Crystal	Space group	Theory	Largest Brillouin scattering figure of merit n⁷p²/ρv [10⁻⁹ m² s/kg]	Largest stress-optical coefficient [per TPa]
BaBiF₇Zn	P2₁/c, monoclinic	r²SCAN+rVV10	170	10.2